DFT results

crystal & space group & method & result \\
\hline
Sc$_6$CoNi$_2$ intermetallic & Immm & r2SCAN & cell volume per atom 19 Å^3/atom \\
TiRhPdCu intermetallic & F$\bar{4}$3m & r2SCAN & n(Ti 3d) per atom summed over filled states 2.7; centre of gravity of the occupied Ti 3d states with respect to the Fermi energy -2.88 eV; n(Rh 4d) per atom summed over filled states 8.4; centre of gravity of the occupied Rh 4d states with respect to the Fermi energy -3.00 eV; n(Pd 4d) per atom summed over filled states 9.2; centre of gravity of the occupied Pd 4d states with respect to the Fermi energy -4.14 eV \\
MgFe2(PO4)2(OH)2·8H2O & P-1 & r2SCAN+U & maximum spin moment within an atomic sphere 4.05 μ_B \\
difluorochloronium hexafluoroarsenate ((ClF$_2$)(AsF$_6$)) & C2/c & r2SCAN with spin–orbit coupling & valence-band spin splitting Δ$_v$ 0.00 meV; spin-splitting parameter α of the valence band 0.00 eV Å; conduction band spin-splitting energy 0.00 meV; conduction-band spin-splitting coefficient α 0.00 eV Å \\
francium silver protactinium sulfide (FrAgPaS$_3$) & Cmcm & r2SCAN+rVV10 shifted to the HSE06 gap & calculated optical absorption onset relative to E$_g$ 0.03 eV; photon energy hν at the 10 per micron onset of direct absorption 4.62 eV; absorption coefficient at 589 nm from direct transitions 0.00 per μm; theoretical maximum power conversion efficiency of a 0.5 μm thick solar cell from direct absorption 8.3 % \\
antiperovskite GaCo$_3$N & - & r2SCAN & unscreened plasma frequency 3.06 eV; r.m.s. Fermi speed 3.33 ×10⁵ m/s; product of resistivity and mean free path 18.7 ×10⁻¹⁶ Ω m²; spin polarisation of the current 12 % \\
Ti$_3$TaSn$_2$ intermetallic & P$\bar{3}$m1 & r2SCAN & volume scaling exponent of the magnetic moment 7.24; bulk modulus under hydrostatic loading 128 GPa \\
Ac$_2$BrF$_5$ & Immm & r2SCAN & mean atoms-in-molecules (AIM) charge on Ac 2.47 e; mean atoms-in-molecules (AIM) charge on Br -0.77 e; mean atoms-in-molecules (AIM) charge on F -0.83 e \\